When the gas-phase dissociation RuOCl⁻ → RuCl + O⁻ is calculated with ωB97M-V//ωB97X-D3(BJ) (remark: not checked against measurements; unsure, as CCSD(T) disagrees), the dissociation energy at 0 K is 5.41 eV.
When the Br⁻ + GeO dissociation channel of isolated GeOBr⁻ is calculated with ωB97M-V//ωB97X-D3(BJ) (remark: not checked against measurements), the dissociation energy at 0 K is 1.12 eV.
When the gas-phase dissociation IrCp(py)⁻ (rearranged) → Ir(py) + Cp⁻ (py: pyridine) is calculated with ωB97M-V//ωB97X-D3(BJ) (remark: not checked against measurements; the ion is at best metastable; a dipole-bound anion wouldn't show in this basis), the dissociation energy at 0 K is 3.24 eV.
We ran ωB97M-V//ωB97X-D3(BJ) on the gas-phase dissociation V(SiH3)Cl3⁺ (rearranged) → VCl3 + SiH3⁺ (remark: not checked against measurements) and found that its dissociation energy at 0 K is 1.94 eV.
When S⁻ formation from gas-phase GaS⁻ by Ga atom loss is calculated with ωB97M-V//ωB97X-D3(BJ) (remark: not checked against measurements), the dissociation energy at 0 K is 4.11 eV.
When the gas-phase dissociation SbCl2(NMe2)⁺ → SbCl(NMe2)⁺ + Cl is calculated with ωB97M-V//ωB97X-D3(BJ) (remark: not checked against measurements), the dissociation energy at 0 K is 2.23 eV.
When the gas-phase release of a singly charged fluorine cation from BFCl2⁺ to form BCl2 is calculated with ωB97M-V//ωB97X-D3(BJ) (remark: not checked against measurements), the dissociation energy at 0 K is 12.88 eV.
We ran ωB97M-V//ωB97X-D3(BJ) on the gas-phase dissociation GaH3(OH2)⁺ → GaH3⁺ (as loosely held pieces) + H2O (remark: not checked against measurements) and found that its dissociation energy at 0 K is 1.49 eV.
We ran ωB97M-V//ωB97X-D3(BJ) on the gas-phase dissociation TiCl4(OMe2)⁺ → TiCl4 + Me2O⁺ (remark: not checked against measurements) and found that its dissociation energy at 0 K is 0.45 eV.
When the gas-phase dissociation AsMe2(SMe)⁺ → AsMe(SMe) + CH3⁺ is calculated with ωB97M-V//ωB97X-D3(BJ) (remark: not checked against measurements), the dissociation energy at 0 K is 4.38 eV.
We ran ωB97M-V//ωB97X-D3(BJ) on the gas-phase dissociation C5F12⁺ → n-C3F7 + C2F5⁺ (parent molecule: perfluoropentane) (remark: not checked against measurements) and found that its dissociation energy at 0 K is 1.03 eV.
When the gas-phase dissociation Hhfac⁻ → CF3C(OH)CC(O)CF3 + H⁻ (parent molecule: hexafluoroacetylacetone (enol)) is calculated with ωB97M-V//ωB97X-D3(BJ) (remark: not checked against measurements), the dissociation energy at 0 K is 6.02 eV.
We ran ωB97M-V//ωB97X-D3(BJ) on the gas-phase dissociation Hdmae⁺ → dmae⁺ (rearranged) + H (parent molecule: 2-dimethylaminoethanol, dmae: 2-dimethylaminoethoxyl radical) (remark: not checked against measurements) and found that its dissociation energy at 0 K is 1.65 eV.
When the gas-phase dissociation InH3(PH3)⁻ (in loosely held pieces) → InH2(PH3) + H⁻ is calculated with ωB97M-V//ωB97X-D3(BJ) (remark: not checked against measurements), the dissociation energy at 0 K is 2.64 eV.
We ran ωB97M-V//ωB97X-D3(BJ) on formation of the RuCl2⁻ product ion from gas-phase RuCl2(NH2)⁻ by NH2 loss (remark: not checked against measurements) and found that its dissociation energy at 0 K is 2.10 eV.
When the gas-phase dissociation MnCp(NH2)⁻ → MnCp⁻ + NH2 is calculated with ωB97M-V//ωB97X-D3(BJ) (remark: not checked against measurements), the dissociation energy at 0 K is 2.88 eV.